Th3N4 in R-3m, neutral Th vacancy (6-fold site), 28-atom cell, N-rich
functional: SOGGA
E_f: 5.68 eV